Simulation summary

When a (1 1 0)-oriented surface of NiAs-type IrSn (space group No. 194) (10.4 Å film) is calculated with HSE06, the work function is 4.39 eV.
When a (0001) film of HfTa2Nb2 (about 10 Å thick (on the ordered crystal's own axes), with V for the outermost Ta) is calculated with LDA+SOC, the work function is 4.31 eV.
When a (0 1 0)-oriented surface of TaRuSi (space group No. 11) (5.6 Å film) is calculated with HISS+SOC, the work function is 4.70 eV.
We ran HSE06 on In incorporated on the Sn sublattice in SnGeSi4 (space group No. 164) (1 in 6) and found that its density of states within about 0.4 eV of the Fermi level is 0.060 states/eV per atom.